Relaxed structures from a DFT study of Cd on In's site next to Si on In's site in InP (F-43m)

They can include metastable forms and reference structures, such as a clean host or a free molecule. Learned potentials proposed many of the starting structures, and made any amorphous part.

A periodic cell (CdIn126P128Si), relaxed in HSE06:
256
Lattice="-11.8044 11.8044 11.8044 11.8044 -11.8044 11.8044 11.8044 11.8044 -11.8044" pbc="T T T"
P 13.272 10.327 -10.313
In 8.874 11.826 -8.872
In 11.832 8.865 -8.844
P 7.38 7.379 -7.379
P 13.28 7.368 -7.362
P 10.328 10.33 -7.381
P 7.376 13.273 -7.378
In 11.805 5.897 -5.893
In 8.859 8.858 -5.905
In 5.904 11.805 -5.904
P 13.282 4.42 -4.421
P 4.43 7.381 -4.43
P 10.324 7.373 -4.424
P 7.378 10.33 -4.427
P 4.424 13.278 -4.424
In 2.955 5.905 -2.952
In 8.844 5.894 -2.954
In 5.904 8.854 -2.953
In 11.806 8.854 -2.956
In 2.95 11.799 -2.951
In 8.845 11.816 -2.954
In 5.878 14.78 -2.952
In 11.805 2.947 -2.948
In 14.769 5.889 -2.949
P 7.372 1.475 -1.475
P 13.282 1.475 -1.473
P 4.433 4.435 -1.474
P 10.326 4.424 -1.476
P 16.251 4.408 -1.479
P 1.479 7.377 -1.471
P 7.38 7.379 -1.476
P 13.285 7.372 -1.481
P 4.427 10.327 -1.474
P 10.326 10.334 -1.482
P 1.475 13.276 -1.474
P 7.362 13.296 -1.479
P 4.382 16.275 -1.488
In 5.893 0.007 0.007
In 11.804 0.009 0.009
In 2.943 2.946 -0.021
In 14.767 2.944 -0.001
In 8.849 2.953 0.003
In 0.002 5.894 0.002
In 5.908 5.905 0.002
In 11.807 5.899 -0.006
In 2.959 8.848 0.008
In 8.855 8.857 -0.006
In -0.002 11.798 0.002
In 5.898 11.809 -0.002
In 2.942 14.768 -0.007
In 2.897 20.709 -0.009
P 22.141 1.443 1.443
P 1.464 16.276 1.434
P 4.39 19.187 1.432
P 7.372 -1.474 1.475
P 13.282 -1.473 1.474
P 4.417 1.478 1.478
P 10.328 1.488 1.488
P 16.249 1.467 1.467
P 1.476 4.418 1.477
P 7.382 4.431 1.485
P 13.283 4.424 1.473
P -1.477 7.375 1.477
P 4.441 7.378 1.492
P 10.329 7.377 1.47
P 1.477 10.326 1.476
P 7.378 10.33 1.475
P -1.475 13.28 1.476
P 4.42 13.291 1.468
P 7.37 16.235 1.468
P -1.47 19.193 1.488
In 11.805 -2.948 2.947
In 2.943 -0.021 2.946
In 14.767 0 2.944
In -0.025 2.92 2.92
In 5.897 2.949 2.949
In 17.716 2.948 2.948
In 2.949 5.894 2.948
In 14.762 5.897 2.944
In 11.803 8.853 2.938
In 2.949 11.809 2.945
In 8.848 11.81 2.947
In 0 14.781 2.929
In 5.899 14.76 2.947
In 2.945 17.719 2.944
In 8.849 0.003 2.953
In 11.807 2.968 2.968
In -2.952 5.895 2.95
In 8.859 5.907 2.957
In -0.001 8.849 2.951
In 5.922 8.853 2.971
In -2.954 11.803 2.954
In -2.95 17.708 2.952
P 13.282 -4.421 4.42
P 4.433 -1.474 4.434
P 10.326 -1.476 4.424
P 16.251 -1.479 4.408
P 1.476 1.477 4.418
P 7.382 1.485 4.431
P 13.283 1.473 4.424
P -1.473 4.42 4.42
P 4.435 4.432 4.431
P 16.233 4.424 4.424
P -4.428 7.379 4.428
P 1.476 7.375 4.425
P 13.279 7.379 4.416
P -1.474 10.329 4.426
P 4.424 10.33 4.424
P 10.331 10.327 4.419
P 1.474 13.296 4.411
P 7.376 13.284 4.424
P -1.477 16.231 4.427
P 4.421 16.236 4.418
P 10.339 4.461 4.46
P 7.417 7.386 4.465
In 11.805 -5.893 5.897
In 2.955 -2.952 5.905
In 8.844 -2.954 5.894
In 14.769 -2.949 5.889
In 0.002 0.002 5.894
In 5.908 0.002 5.905
In 11.807 -0.006 5.899
In 2.949 2.949 5.894
In 14.762 2.944 5.896
In -2.952 2.95 5.895
In 8.859 2.957 5.907
In -5.899 5.899 5.899
In -0.003 5.896 5.896
In 5.908 5.907 5.907
In 11.836 5.93 5.93
In 14.709 8.826 5.947
In -2.948 8.853 5.904
In 2.946 8.854 5.899
In 8.887 8.884 5.939
In -5.911 11.799 5.909
In 0.001 11.814 5.893
In 5.896 11.809 5.895
In -2.955 14.752 5.902
In 2.953 14.758 5.9
In 5.901 17.704 5.9
In 11.769 11.768 5.95
P 7.38 -7.378 7.378
P 13.28 -7.362 7.368
P 4.43 -4.43 7.381
P 10.324 -4.424 7.373
P 1.479 -1.471 7.377
P 7.38 -1.476 7.379
P 13.285 -1.481 7.372
P -1.477 1.477 7.375
P 4.441 1.492 7.378
P 10.329 1.47 7.376
P -4.428 4.428 7.379
P 1.476 4.425 7.375
P 13.279 4.416 7.379
P 7.418 4.465 7.386
P -7.372 7.381 7.381
P -1.472 7.378 7.378
P 4.422 7.377 7.376
P -4.425 10.329 7.379
P 1.473 10.334 7.374
P 7.366 10.329 7.375
P -1.476 13.28 7.377
P 4.43 13.281 7.378
P -4.442 16.216 7.378
P 10.47 7.501 7.501
P 13.132 10.184 7.527
In 2.959 0.008 8.848
In -0.001 2.951 8.849
In 14.709 5.948 8.826
Si 11.777 8.849 8.848
In 8.912 11.743 8.83
In 11.832 -8.844 8.864
In 8.859 -5.905 8.858
In 5.904 -2.953 8.854
In 11.806 -2.955 8.854
In 8.855 -0.006 8.857
In 11.803 2.938 8.853
In 5.922 2.971 8.853
In -2.948 5.904 8.853
In 2.946 5.9 8.853
In 8.887 5.94 8.883
In -5.898 8.86 8.86
In 0 8.856 8.856
In 5.892 8.852 8.851
In -2.951 11.807 8.856
In 2.952 11.804 8.852
In -5.93 14.736 8.852
In 5.938 14.724 8.859
P 13.132 7.527 10.184
P 10.477 10.17 10.169
P 13.272 -10.313 10.327
P 10.328 -7.381 10.33
P 7.378 -4.427 10.33
P 4.427 -1.473 10.327
P 10.326 -1.482 10.334
P 1.477 1.477 10.326
P 7.378 1.475 10.33
P -1.474 4.426 10.329
P 4.425 4.424 10.33
P 10.331 4.42 10.327
P -4.425 7.379 10.329
P 1.473 7.374 10.334
P 7.366 7.375 10.328
P -7.382 10.327 10.327
P -1.474 10.334 10.334
P 4.428 10.33 10.33
P 7.436 13.236 10.318
In 8.912 8.83 11.743
In 8.874 -8.871 11.826
In 5.904 -5.904 11.805
In 2.95 -2.951 11.798
In 8.845 -2.954 11.816
In -0.002 0.002 11.798
In 5.898 -0.001 11.809
In 2.949 2.946 11.808
In 8.848 2.947 11.81
In -2.954 2.954 11.803
In -5.911 5.909 11.798
In 0.001 5.893 11.814
In 5.896 5.895 11.808
In 11.769 5.95 11.767
In -2.951 8.856 11.807
In 2.952 8.852 11.804
In 5.929 11.795 11.795
Cd 11.823 11.766 11.766
P 7.436 10.318 13.236
P 7.376 -7.378 13.273
P 4.424 -4.423 13.278
P 1.475 -1.474 13.276
P 7.362 -1.479 13.296
P -1.475 1.476 13.28
P 4.42 1.468 13.291
P 1.474 4.411 13.296
P 7.376 4.425 13.284
P -1.476 7.377 13.28
P 4.43 7.379 13.281
In -5.93 8.852 14.736
In 5.938 8.859 14.724
In 5.878 -2.952 14.779
In 2.942 -0.007 14.768
In 0 2.929 14.781
In 5.899 2.947 14.76
In -2.955 5.902 14.752
In 2.953 5.9 14.758
P 7.37 1.468 16.235
P -1.477 4.427 16.231
P 4.421 4.418 16.236
P -4.442 7.378 16.216
P 4.382 -1.488 16.275
P 1.464 1.434 16.276
In 2.945 2.944 17.719
In -2.95 2.952 17.708
In 5.901 5.9 17.704
P 4.39 1.432 19.187
P -1.47 1.488 19.193
In 2.897 -0.009 20.709

A periodic cell (CdIn126P128Si), relaxed in DD-r2SCAN (10.3% exact exchange):
256
Lattice="-11.784 11.784 11.784 11.784 -11.784 11.784 11.784 11.784 -11.784" pbc="T T T"
P 13.248 10.311 -10.296
In 8.859 11.806 -8.855
In 11.811 8.85 -8.828
P 7.367 7.366 -7.365
P 10.31 10.312 -7.367
P 7.363 13.25 -7.365
P 13.256 7.355 -7.349
In 11.784 5.887 -5.882
In 8.843 8.843 -5.894
In 5.893 11.785 -5.893
P 13.259 4.413 -4.413
P 4.421 7.368 -4.422
P 10.305 7.361 -4.416
P 7.365 10.312 -4.418
P 4.415 13.255 -4.415
In 11.785 8.839 -2.95
In 11.784 2.942 -2.943
In 2.949 5.895 -2.946
In 8.828 5.883 -2.948
In 14.743 5.879 -2.943
In 5.894 8.839 -2.947
In 2.944 11.778 -2.945
In 8.829 11.796 -2.949
In 5.867 14.755 -2.946
P 7.359 1.473 -1.472
P 13.258 1.472 -1.47
P 4.425 4.427 -1.47
P 10.307 4.416 -1.473
P 16.223 4.4 -1.476
P 1.476 7.365 -1.468
P 7.367 7.366 -1.473
P 13.261 7.36 -1.478
P 4.419 10.309 -1.47
P 10.308 10.317 -1.479
P 1.472 13.253 -1.471
P 7.348 13.273 -1.475
P 4.374 16.247 -1.484
In 5.882 0.007 0.007
In 11.783 0.009 0.009
In 2.936 2.94 -0.02
In 8.833 2.948 0.003
In 14.741 2.94 0
In 0.001 5.884 0.002
In 5.897 5.895 0.002
In 11.786 5.889 -0.006
In 2.954 8.832 0.009
In 8.839 8.842 -0.006
In -0.002 11.778 0.003
In 5.887 11.789 -0.001
In 2.936 14.742 -0.006
In 2.891 20.673 -0.009
P 22.103 1.44 1.44
P 1.462 16.249 1.432
P 4.381 19.154 1.429
P 7.359 -1.472 1.473
P 13.258 -1.47 1.473
P 4.409 1.476 1.476
P 10.31 1.486 1.487
P 16.22 1.465 1.465
P 1.473 4.411 1.474
P 7.368 4.424 1.483
P 13.259 4.417 1.471
P -1.475 7.362 1.475
P 4.434 7.365 1.49
P 10.31 7.364 1.468
P 1.474 10.308 1.475
P 7.364 10.312 1.473
P -1.473 13.258 1.474
P 4.412 13.268 1.466
P 7.357 16.207 1.466
P -1.468 19.16 1.486
In 11.784 -2.943 2.943
In 2.936 -0.021 2.94
In 8.833 0.003 2.948
In 14.741 0 2.94
In -0.025 2.914 2.914
In 5.885 2.944 2.944
In 17.685 2.943 2.943
In -2.948 5.885 2.946
In 2.943 5.884 2.944
In 14.736 5.887 2.94
In -0.002 8.834 2.946
In 11.782 8.838 2.933
In -2.949 11.783 2.949
In 2.943 11.788 2.941
In 8.832 11.79 2.942
In 5.888 14.735 2.943
In 0 14.756 2.924
In -2.946 17.678 2.948
In 2.94 17.689 2.94
In 11.786 2.963 2.963
In 8.843 5.897 2.952
In 5.912 8.838 2.967
P 13.259 -4.413 4.413
P 4.425 -1.471 4.427
P 10.307 -1.474 4.417
P 16.223 -1.476 4.4
P 1.473 1.474 4.411
P 7.368 1.483 4.424
P 13.259 1.471 4.417
P -1.47 4.412 4.412
P 4.426 4.424 4.424
P 16.204 4.417 4.417
P -4.421 7.367 4.421
P 1.473 7.362 4.418
P 13.255 7.367 4.409
P -1.472 10.312 4.419
P 4.417 10.312 4.417
P 10.313 10.309 4.413
P 1.471 13.274 4.404
P 7.363 13.261 4.418
P -1.475 16.203 4.42
P 4.413 16.208 4.411
P 10.32 4.453 4.453
P 7.404 7.373 4.458
In 11.784 -5.882 5.887
In 2.949 -2.946 5.895
In 8.828 -2.949 5.883
In 14.743 -2.944 5.879
In 0.001 0.002 5.884
In 5.897 0.002 5.895
In 11.786 -0.006 5.89
In -2.948 2.945 5.885
In 2.943 2.944 5.884
In 14.736 2.939 5.887
In 8.843 2.952 5.897
In -5.889 5.889 5.889
In -0.004 5.886 5.886
In 5.897 5.897 5.897
In 11.814 5.92 5.92
In -2.944 8.838 5.894
In 2.941 8.838 5.89
In 14.683 8.812 5.938
In 8.871 8.868 5.93
In 11.75 11.748 5.94
In -5.901 11.779 5.899
In 0.001 11.794 5.883
In 5.886 11.788 5.886
In -2.951 14.727 5.892
In 2.948 14.733 5.891
In 5.89 17.674 5.891
P 7.367 -7.365 7.366
P 13.256 -7.349 7.356
P 4.421 -4.422 7.369
P 10.305 -4.416 7.361
P 1.476 -1.468 7.365
P 7.367 -1.474 7.367
P 13.261 -1.478 7.36
P -1.475 1.475 7.363
P 4.434 1.49 7.365
P 10.31 1.467 7.364
P -4.421 4.421 7.367
P 1.473 4.418 7.363
P 13.255 4.409 7.367
P 7.404 4.458 7.374
P -7.36 7.369 7.369
P -1.47 7.365 7.365
P 4.414 7.364 7.364
P -4.417 10.311 7.366
P 1.47 10.316 7.362
P 7.354 10.311 7.363
P -1.474 13.257 7.365
P 4.422 13.258 7.366
P -4.435 16.188 7.366
P 10.451 7.488 7.489
P 13.109 10.167 7.514
In 8.843 -5.894 8.843
In 11.785 -2.95 8.839
In 5.894 -2.947 8.839
In 2.954 0.009 8.833
In 8.839 -0.006 8.842
In -0.002 2.946 8.834
In 11.782 2.933 8.838
In 5.912 2.966 8.838
In -2.944 5.894 8.838
In 2.941 5.89 8.839
In 14.683 5.937 8.812
In -5.888 8.845 8.845
In 0 8.841 8.841
In 5.882 8.837 8.837
Si 11.756 8.834 8.835
In 8.897 11.724 8.817
In -2.947 11.786 8.842
In 2.946 11.784 8.838
In -5.921 14.71 8.838
In 5.928 14.699 8.844
In 11.811 -8.829 8.85
In 8.871 5.93 8.868
P 13.109 7.514 10.167
P 10.459 10.153 10.153
P 13.248 -10.296 10.311
P 10.31 -7.368 10.312
P 7.365 -4.419 10.312
P 4.419 -1.471 10.309
P 10.308 -1.479 10.317
P 1.474 1.474 10.308
P 7.364 1.473 10.312
P -1.472 4.418 10.312
P 4.417 4.416 10.313
P 10.313 4.412 10.309
P -4.417 7.366 10.311
P 1.47 7.361 10.316
P 7.354 7.363 10.311
P -7.37 10.309 10.31
P -1.472 10.317 10.317
P 4.419 10.312 10.313
P 7.423 13.213 10.301
In 11.75 5.94 11.748
In 8.897 8.816 11.724
Cd 11.8 11.746 11.746
In 8.859 -8.856 11.806
In 5.893 -5.893 11.785
In 2.944 -2.945 11.778
In 8.829 -2.949 11.796
In -0.002 0.002 11.778
In 5.887 -0.001 11.789
In -2.949 2.949 11.783
In 2.943 2.941 11.789
In 8.832 2.942 11.79
In -5.901 5.899 11.779
In 0.001 5.883 11.794
In 5.886 5.885 11.788
In -2.947 8.841 11.787
In 2.946 8.837 11.784
In 5.918 11.775 11.775
P 7.423 10.301 13.213
P 7.363 -7.365 13.251
P 4.415 -4.415 13.256
P 1.472 -1.471 13.253
P 7.348 -1.476 13.274
P -1.473 1.473 13.258
P 4.412 1.466 13.268
P 1.471 4.404 13.274
P 7.363 4.417 13.261
P -1.474 7.364 13.257
P 4.422 7.366 13.258
In 2.936 -0.006 14.743
In 5.888 2.943 14.735
In -2.951 5.892 14.727
In 2.948 5.89 14.733
In -5.921 8.837 14.71
In 5.927 8.844 14.699
In 5.867 -2.946 14.755
In 0 2.924 14.756
P 4.374 -1.484 16.247
P 1.462 1.431 16.249
P 7.357 1.466 16.207
P -1.475 4.42 16.204
P 4.413 4.41 16.208
P -4.435 7.366 16.188
In -2.946 2.947 17.678
In 2.94 2.94 17.689
In 5.89 5.89 17.674
P 4.381 1.429 19.155
P -1.468 1.485 19.16
In 2.891 -0.009 20.673

A periodic cell (CdIn126P128Si), relaxed in r2SCAN:
256
Lattice="-11.8135 11.8135 11.8135 11.8135 -11.8135 11.8135 11.8135 11.8135 -11.8135" pbc="T T T"
P 13.278 10.339 -10.324
In 11.841 8.873 -8.851
In 8.881 11.835 -8.878
P 7.385 7.385 -7.384
P 13.29 7.374 -7.368
P 10.336 10.338 -7.386
P 7.382 13.283 -7.384
In 11.814 5.902 -5.897
In 8.866 8.865 -5.909
In 5.908 11.815 -5.908
P 13.292 4.424 -4.424
P 4.433 7.387 -4.433
P 10.331 7.379 -4.427
P 7.383 10.338 -4.43
P 4.427 13.289 -4.426
In 11.813 2.95 -2.95
In 2.957 5.909 -2.953
In 8.85 5.898 -2.956
In 14.78 5.893 -2.951
In 5.908 8.861 -2.955
In 11.815 8.861 -2.957
In 2.951 11.808 -2.952
In 8.851 11.826 -2.956
In 5.881 14.792 -2.954
P 7.377 1.476 -1.475
P 13.291 1.476 -1.473
P 4.436 4.438 -1.474
P 10.333 4.427 -1.477
P 16.264 4.411 -1.479
P 1.48 7.383 -1.471
P 7.385 7.385 -1.477
P 13.295 7.378 -1.482
P 4.43 10.335 -1.474
P 10.333 10.343 -1.483
P 1.475 13.286 -1.474
P 7.367 13.307 -1.479
P 4.385 16.288 -1.488
In 5.896 0.007 0.007
In 11.812 0.009 0.01
In 2.943 2.947 -0.021
In 14.778 2.947 0
In 8.855 2.956 0.003
In 0.001 5.899 0.002
In 5.912 5.909 0.002
In 11.815 5.904 -0.006
In 2.962 8.855 0.009
In 8.861 8.864 -0.006
In -0.002 11.807 0.003
In 5.902 11.818 -0.001
In 2.944 14.78 -0.006
In 2.897 20.725 -0.009
P 22.16 1.441 1.441
P 1.465 16.29 1.435
P 4.391 19.203 1.432
P 7.377 -1.475 1.477
P 13.291 -1.474 1.476
P 4.419 1.479 1.48
P 10.336 1.49 1.491
P 16.261 1.469 1.469
P 1.476 4.421 1.478
P 7.386 4.435 1.487
P 13.293 4.428 1.474
P -1.478 7.381 1.479
P 4.445 7.383 1.494
P 10.336 7.382 1.471
P 1.477 10.334 1.478
P 7.383 10.338 1.476
P -1.476 13.291 1.477
P 4.423 13.301 1.47
P 7.376 16.248 1.47
P -1.471 19.208 1.49
In 2.943 -0.021 2.947
In 14.778 0 2.947
In -0.025 2.92 2.92
In 14.773 5.902 2.947
In 11.812 8.86 2.94
In 2.951 11.818 2.948
In 8.854 11.819 2.95
In 0 14.793 2.931
In 2.947 17.733 2.947
In 11.813 -2.95 2.95
In 8.855 0.003 2.956
In 5.9 2.951 2.951
In 11.815 2.971 2.971
In 17.73 2.951 2.951
In -2.955 5.899 2.953
In 2.95 5.899 2.951
In 8.865 5.912 2.959
In -0.002 8.856 2.954
In 5.927 8.86 2.974
In -2.956 11.813 2.956
In 5.903 14.772 2.95
In -2.953 17.723 2.955
P 13.292 -4.424 4.424
P 4.436 -1.474 4.438
P 10.333 -1.477 4.428
P 16.264 -1.479 4.411
P 1.476 1.478 4.422
P 7.386 1.487 4.435
P 13.293 1.474 4.428
P -1.474 4.422 4.423
P 4.437 4.435 4.435
P 16.245 4.428 4.428
P -4.432 7.385 4.432
P 1.476 7.38 4.429
P 13.288 7.385 4.42
P -1.476 10.338 4.43
P 4.427 10.338 4.428
P 10.339 10.335 4.423
P 1.475 13.307 4.415
P 7.382 13.294 4.429
P -1.478 16.244 4.431
P 4.424 16.249 4.422
P 10.346 4.465 4.465
P 7.423 7.392 4.469
In 11.814 -5.897 5.902
In 2.957 -2.954 5.91
In 8.85 -2.956 5.898
In 14.78 -2.951 5.894
In 0.001 0.002 5.899
In 5.912 0.002 5.91
In 11.815 -0.006 5.904
In 14.773 2.947 5.902
In -2.955 2.953 5.9
In 2.95 2.951 5.899
In 8.865 2.959 5.912
In -5.904 5.904 5.904
In -0.004 5.9 5.9
In 5.912 5.912 5.912
In 11.844 5.936 5.936
In -2.951 8.86 5.909
In 2.948 8.86 5.904
In 8.894 8.89 5.945
In -5.916 11.808 5.914
In 0.001 11.823 5.898
In 5.9 11.818 5.9
In -2.958 14.764 5.907
In 2.955 14.77 5.905
In 5.905 17.718 5.905
In 14.719 8.834 5.953
In 11.779 11.777 5.956
P 7.385 -7.384 7.385
P 13.29 -7.368 7.374
P 4.433 -4.433 7.387
P 10.331 -4.427 7.379
P 1.48 -1.471 7.384
P 7.385 -1.477 7.385
P 13.295 -1.482 7.378
P -1.478 1.478 7.381
P 4.445 1.494 7.384
P 10.336 1.471 7.383
P -4.432 4.432 7.385
P 1.476 4.429 7.381
P 13.288 4.42 7.385
P 7.423 4.469 7.392
P -7.378 7.387 7.388
P -1.473 7.383 7.384
P 4.425 7.382 7.383
P -4.428 10.337 7.385
P 1.474 10.342 7.38
P 7.372 10.337 7.382
P -1.477 13.291 7.383
P 4.433 13.291 7.385
P -4.446 16.228 7.385
P 10.479 7.509 7.509
P 13.141 10.192 7.535
In 14.719 5.953 8.834
In 8.92 11.752 8.839
In 11.841 -8.851 8.873
In 8.866 -5.909 8.866
In 5.908 -2.955 8.861
In 11.815 -2.958 8.861
In 2.962 0.009 8.855
In 8.861 -0.006 8.865
In 11.812 2.94 8.861
In -0.002 2.954 8.856
In 5.927 2.974 8.86
In -2.951 5.909 8.86
In 2.948 5.904 8.861
In 8.894 5.945 8.89
In -5.903 8.867 8.868
In 0 8.863 8.863
In 5.896 8.859 8.859
Si 11.785 8.857 8.858
In -2.954 11.816 8.864
In 2.953 11.813 8.86
In -5.936 14.746 8.86
In 5.943 14.736 8.866
P 13.141 7.535 10.192
P 10.488 10.18 10.18
P 13.278 -10.324 10.339
P 10.336 -7.387 10.339
P 7.383 -4.43 10.338
P 4.43 -1.474 10.335
P 10.333 -1.483 10.343
P 1.477 1.478 10.334
P 7.383 1.476 10.338
P -1.476 4.43 10.338
P 4.427 4.427 10.338
P 10.339 4.423 10.335
P -4.428 7.385 10.337
P 1.474 7.38 10.342
P 7.372 7.382 10.337
P -7.389 10.335 10.336
P -1.475 10.343 10.343
P 4.43 10.338 10.338
P 7.442 13.246 10.327
In 8.881 -8.879 11.836
In 5.908 -5.908 11.815
In 2.951 -2.953 11.808
In 8.851 -2.957 11.826
In -0.002 0.002 11.808
In 5.902 -0.001 11.819
In 2.951 2.948 11.818
In 8.854 2.949 11.819
In -2.956 2.956 11.813
In -5.916 5.914 11.808
In 0.001 5.897 11.824
In 5.9 5.9 11.818
In 11.779 5.956 11.777
In 8.92 8.839 11.752
In -2.954 8.863 11.816
In 2.953 8.86 11.814
In 5.933 11.805 11.805
Cd 11.829 11.774 11.774
P 7.442 10.327 13.246
P 7.382 -7.384 13.284
P 4.427 -4.427 13.289
P 1.475 -1.474 13.286
P 7.367 -1.479 13.307
P -1.476 1.477 13.291
P 4.423 1.47 13.301
P 1.475 4.414 13.308
P 7.382 4.428 13.295
P -1.477 7.383 13.291
P 4.433 7.385 13.291
In -5.936 8.86 14.747
In 5.943 8.866 14.736
In 5.881 -2.954 14.792
In 2.944 -0.007 14.78
In 0 2.931 14.794
In 5.903 2.95 14.772
In -2.958 5.906 14.764
In 2.955 5.905 14.77
P 7.376 1.469 16.248
P -1.478 4.431 16.244
P 4.424 4.421 16.249
P -4.446 7.384 16.228
P 4.385 -1.488 16.289
P 1.465 1.435 16.29
In 2.947 2.947 17.733
In -2.953 2.955 17.723
In 5.905 5.905 17.719
P 4.391 1.432 19.203
P -1.471 1.489 19.209
In 2.897 -0.009 20.725
